Calculated properties

Calculations on an ordered monolayer of the carboxylic acid C13H10O2 (R-COOH → RCOO* + ½ H2, R = biphenyl-4-yl) on pristine (111) facet of Ir (surface density 4.49 molecules per nm², 2 in each cell) with r2SCAN+rVV10 on rev-vdW-DF2 geometries (remark: this kind of calculation missed its lab check; such changes were mostly too negative) yield a work function shift relative to the uncoated surface of -2.48 eV.
Calculations on the reaction Zn(C2H5)2(g) → ZnC2H5* + C2H5* (dissociative adsorption; ZnC2H5 goes to the Sb atom and C2H5 to the Al atom) at two bonded surface atoms (bare Al and bare Sb) on bare AlSb(110) (1.61 nm² slab cell) with r2SCAN+rVV10 yield a formed Zn-Sb bond length in the final state (FS) of 2.52 Å and a formed C-Al bond length in the final state (FS) of 1.97 Å.
Calculations on the gas-phase formation of Rh(C$_2$H$_5$)(CO)$_4$ and ZnH(C$_2$H$_5$) from RhH(CO)$_4$ and Zn(C$_2$H$_5$)$_2$ via ligand exchange with r2SCAN-D4//ωB97X-D3(BJ) (remark: not checked against measurements) yield an enthalpy of reaction at 298 K of 38.3 kJ/mol.
Calculations on the recoil ejection of AsH from the surface of OH,H-passivated GaAs(110) (1 OH per outermost Ga, 1 H per outermost As) (single trajectory, recoil energy 8.669 eV, whole AsH group kicked along the outward surface normal, 3 As–Ga bonds to the surface, group's As atom 2.08 Å below the topmost atom, 1.35 nm² cell, 0 K) with r2SCAN molecular dynamics yield an AsH kinetic energy perpendicular to the surface at 120.49 fs of 1.14 eV, an AsH kinetic energy perpendicular to the surface at 151.02 fs of 1.02 eV and an AsH kinetic energy perpendicular to the surface at 182.52 fs of 1.00 eV.
Calculations on a gallium monovacancy (V$_{Ga}$) in β-Ga$_2$O$_3$ [C2/m] (charge +1, spin 1, on the Ga site with 4 O at a mean 1.84 Å, about C1 symmetry, nucleus: Ga with 6 O at 1.91 to 2.17 Å, 8.55 Å from the atom with the most spin) with DFT-HSE06 (remark: a lower, rearranged state exists; the state is in doubt; the isotropic part lacks core polarization) yield a gallium-69 hyperfine parameter along the principal axis of weakest coupling of -9.38 MHz, a gallium-69 hyperfine parameter along the principal axis of second-strongest coupling of -11.3 MHz and a largest-magnitude principal value of the ⁶⁹Ga hyperfine tensor of -11.4 MHz.
With r2SCAN-D4/SMD//B3LYP-D4 with no outer waters, we obtain for the uptake of one C$_2$H$_4$O$_3$ by [Ge(OH)$_5$]⁻ in water, releasing 2 H$_2$O and forming [Ge(C$_2$H$_2$O$_3$)(OH)$_3$]⁻ (ligand, in any protonation state: glycolate) (remark: not checked against measurements, and ωB97M-V/SMD's mean absolute error on binding constants is 9.3 log units) a log K at 25 °C of 11.1.
Calculations on Bi on Si's site next to interstitial Si in diamond cubic Si [Fd-3m] (net spin 1 μB at charge +2 and 0 μB at charge +1, in a metastable form at charge +1) with DD-r2SCAN + one-dimensional multiphonon theory with HSE06 coupling (remark: one charge is never the lowest (negative U); it has rearranged away from the named sites; the pair isn't bound at some charges; from an extrapolated curve; such values missed their lab check badly, and real capture can be far faster) yield a hole trapping cross-section at room temperature, direct multiphonon mechanism, trap charge +1 before capture of 1.1e-16 cm².
Calculations on one impact of a neutral 35 eV Ar atom on Mo(110) + 0.5 ML O (3-fold hollow, 2×1) (θ = 0°, aim point 0.1 Å from the topmost Mo atom, impact parameters 1.77 Å to O at 1.1 Å above the top and 1.78 Å to O at 1.1 Å above the top, T = 0 K, depth positive below the host's topmost atom and negative above) with r2SCAN molecular dynamics (remark: one trajectory, not a mean) yield a projectile depth position (t = 1 fs) of -4.19 Å, a projectile depth position (t = 6 fs) of -3.54 Å, a projectile depth position (t = 11 fs) of -2.89 Å, a projectile depth position (t = 16 fs) of -2.25 Å, a projectile depth position (t = 22.4 fs) of -1.55 Å and a projectile depth position (t = 24.7 fs) of -1.40 Å.